Within rev-vdW-DF2, an ordered monolayer of the thiol C12H23F3S (R-SH → RS* + H*, R = 12,12,12-trifluorododecyl, H* on a surface anion) on clean (10-10) facet of GaN (molecular coverage 3.04 nm⁻², 1 per periodic cell) (remark: this kind of calculation missed its lab check) is found to have a SAM thickness (uncoated surface's top atom to molecules' top atom, H atoms excluded) of 11.0 Å.

Within rev-vdW-DF2, an ordered monolayer of C6H6O (R-OH → RO* + H*, R = phenyl, H* on a surface anion) on clean rutile GeO2(110) (molecular coverage 2.8 nm⁻², 1 per periodic cell) (remark: this kind of calculation missed its lab check; sensitive to the slab's thickness) is found to have a SAM thickness (uncoated surface's top atom to molecules' top atom, H atoms excluded) of 3.4 Å.

Within rev-vdW-DF2, an ordered monolayer of the thiol C12H10S (R-SH → RS* + H*, R = biphenyl-4-yl, H* on a surface anion) on clean rutile TiO2(110) (molecular coverage 5.23 nm⁻², 2 per periodic cell) (remark: this kind of calculation missed its lab check; sensitive to the slab's thickness; not every molecule is bonded to the surface; protons moved, so the layer isn't quite the equation's product) is found to have a SAM thickness (uncoated surface's top atom to molecules' top atom, H atoms excluded) of 10.5 Å.

Within rev-vdW-DF2, an ordered monolayer of the sulfonic acid C10H5F17O3S (R-SO3H → RSO3* + H*, R = 1H,1H,2H,2H-perfluorodecyl, H* on a surface anion) on clean (10-10) facet of AlN (molecular coverage 2.16 nm⁻², 1 per periodic cell) (remark: this kind of calculation missed its lab check) is found to have a SAM thickness (uncoated surface's top atom to molecules' top atom, H atoms excluded) of 10.5 Å.

Within rev-vdW-DF2, an ordered monolayer of the carboxylic acid C12H24O3 (R-COOH → RCOO* + ½ H2, R = 11-hydroxyundecyl) on bare (111)-oriented platinum surface (molecular coverage 3.75 nm⁻², 1 per periodic cell) (remark: this kind of calculation missed its lab check) is found to have a SAM thickness (uncoated surface's top atom to molecules' top atom, H atoms excluded) of 12.6 Å.